| Crystal | System | Functional | Remark | Hirshfeld charge on Ir in the product [e] |
|---|---|---|---|---|
| gas-phase oxidative addition Ir(hfac)(CO)2 + CH3CH2I → Ir(C2H5)(hfac)I(CO)2 | hfac: hexafluoroacetylacetonate | ωB97X-D3(BJ) | the path may end in a higher isomer of the product | 0.27 |